Within vdW-DF-cx, CaSnS2 (I4_1/amd) is found to have a magnetic moment of 0.00 μB per atom.
HoCuPF (P4/nmm) was studied in r²SCAN (remark: 4f moments left out), where its magnetic moment equals 0.00 μB per atom.
mercury peroxide (C2/m) was studied in rev-vdW-DF2, where its magnetic moment equals 0.00 μB per atom.
Within r²SCAN, Ba2AlSbO6 (Fm-3m) is found to have a magnetic moment of 0.00 μB per atom.
LiI·H2O (Pmma) was studied in rev-vdW-DF2, where its magnetic moment equals 0.00 μB per atom.
Na2PbPoSe4 (Cmmm) was studied in r2SCAN+rVV10, where its magnetic moment equals 0.00 μB per atom.
Within r²SCAN, BaBe2(PO4)2 (C2/c) is found to have a magnetic moment of 0.00 μB per atom.
Li4TiS3Br2 (Imm2) was studied in r2SCAN+rVV10, where its magnetic moment equals 0.00 μB per atom.
Within r²SCAN, Co2Si-type dinickel germanide is found to have a magnetic moment of 0.00 μB per atom.
MgGaI3 (R-3) was studied in optB86b-vdW, where its magnetic moment equals 0.00 μB per atom.
Within r²SCAN, Re2Pt4Si (P4/mmm) is found to have a magnetic moment of 0.00 μB per atom.
Within r²SCAN, Ba3TlH (Pm-3m) is found to have a magnetic moment of 0.00 μB per atom.
Rb2Be2O3 (C2/c) was studied in r2SCAN+rVV10, where its magnetic moment equals 0.00 μB per atom.
CsS2O4 (P2_1/c) was studied in r²SCAN, where its magnetic moment equals 0.00 μB per atom.
Within r²SCAN, Hf2N2S (P-3m1) is found to have a magnetic moment of 0.00 μB per atom.
Hf3N2S (R-3m) was studied in r²SCAN, where its magnetic moment equals 0.00 μB per atom.